DFT (PBE) gives CrMoN2 [P-3m1, no. 164] (remark: doubtful) a lowest optical phonon at the zone centre (negative if imaginary) of 171.0 cm⁻¹.
PET-OMAD-S (machine-learned potential) predicts that InAu2Sb3 [P3m1, no. 156] has a lowest optical phonon at the zone centre (negative if imaginary) of 19.38 cm⁻¹.
DFT (r2SCAN) gives Sr2PdO3 [Immm, no. 71] (under biaxial strain of +1.5% in the (100) plane) a lowest optical phonon at the zone centre (negative if imaginary) of -51.82 cm⁻¹.
PET-OMat-S (machine-learned potential) predicts that Ni3ZnN [Pm-3m] has a lowest optical phonon at the zone centre (negative if imaginary) of 141.2 cm⁻¹.
PET-OMat-S (machine-learned potential) gives ScAlN2 [R-3m, no. 166] (under biaxial strain of +2% in the (11-20) plane) a lowest optical phonon at the zone centre (negative if imaginary) of 173.0 cm⁻¹.
PET-MAD-S 1.6 (machine-learned potential) gives Na2TiMoO6 [P4/mmm, no. 123] a lowest optical phonon at the zone centre (negative if imaginary) of -216.8 cm⁻¹.
EAM (force field) gives Fe6CoNi [Amm2, no. 38] a lowest optical phonon at the zone centre (negative if imaginary) of 103.2 cm⁻¹.
MACE-MPA-0 (machine-learned potential) gives hexagonal PtSn (uniaxial strain ε = -1% along [11-20]) a lowest optical phonon at the zone centre (negative if imaginary) of 77.43 cm⁻¹.
RPBE predicts that LiBaAs [P-6m2, no. 187] (under biaxial strain of +1.2% in the (0001) plane) has a lowest optical phonon at the zone centre (negative if imaginary) of 74.69 cm⁻¹.
DFT (PBE) predicts that Sr2ZrRuO6 [I4/m, no. 87] has a lowest optical phonon at the zone centre (negative if imaginary) of -47.14 cm⁻¹.
PBE+D3(BJ) predicts that PbMg2N2 [P-3m1] has a lowest optical phonon at the zone centre (negative if imaginary) of 66.90 cm⁻¹.
PET-OMat-S (machine-learned potential) predicts that CuPt-ordered Ga2AsSb has a lowest optical phonon at the zone centre (negative if imaginary) of 49.82 cm⁻¹.
MACE-MPA-0 (machine-learned potential) gives Li2SnN2 [P-3m1, no. 164] (shear strain of +2.25% between the [0001] and [1-100] directions) a lowest optical phonon at the zone centre (negative if imaginary) of 208.3 cm⁻¹.
DFT (PBEsol) predicts that ScCu2GaO4 [P-3m1] (+1.6% uniaxial strain along [0001], other dimensions held) has a lowest optical phonon at the zone centre (negative if imaginary) of 52.03 cm⁻¹, a mean electronic relative permittivity of 6.086 and a long-wavelength refractive index (mean over directions) of 2.467.
DFT-LDA predicts that In5TlBi6 [P-4m2, no. 115] has a lowest optical phonon at the zone centre (negative if imaginary) of 24.29 cm⁻¹.
DFT (PBE) gives Co2RuSi [Fm-3m] (remark: doubtful) a lowest optical phonon at the zone centre (negative if imaginary) of 219.8 cm⁻¹.
rigid-ion Morse (force field) gives MgZn6O7 [Imm2, no. 44] a lowest optical phonon at the zone centre (negative if imaginary) of 51.37 cm⁻¹.
DFT (PBE) predicts that w-BN (under biaxial strain of +1.2% in the (0001) plane) has a lowest optical phonon at the zone centre (negative if imaginary) of 470.8 cm⁻¹.
PET-OMat-S (machine-learned potential) gives ScPd5 [F-43m, no. 216] a lowest optical phonon at the zone centre (negative if imaginary) of -45.93 cm⁻¹.
MACE-MPA-0 (machine-learned potential) predicts that La2CdSnO6 [P4/mmm, no. 123] has a lowest optical phonon at the zone centre (negative if imaginary) of -199.2 cm⁻¹.
PET-OMat-S (machine-learned potential) gives Ta5Mo3 [R32, no. 155] a lowest optical phonon at the zone centre (negative if imaginary) of 82.67 cm⁻¹.
MACE-MPA-0 (machine-learned potential) gives PbTi2NbO6 [P4/mmm, no. 123] a lowest optical phonon at the zone centre (negative if imaginary) of -232.3 cm⁻¹.
PET-OMat-S (machine-learned potential) predicts that Li2AgSn [F-43m] has a lowest optical phonon at the zone centre (negative if imaginary) of 117.5 cm⁻¹.
MACE-MPA-0 (machine-learned potential) gives Fe2Pt2Pd3 [I4/mmm, no. 139] a lowest optical phonon at the zone centre (negative if imaginary) of 58.44 cm⁻¹.